Compound & Symmetry & Method & Cell volume per atom [Å^3/atom] \\
\hline
orthorhombic TiSn$_{2}$O$_{6}$ & C222, #21 & SevenNet-l3i5 (machine-learned potential) & 22.6 \\
hexagonal NbCu & P6$_{3}$/mmc, #194 & GGA-PBEsol & 16.0 \\
rhombohedral GeSi$_{3}$ & R3m, #160 & r2SCAN+rVV10 & 20.6 \\
HfZrS4 & P2/m & r2SCAN+D3(BJ)-ATM & 22.7 \\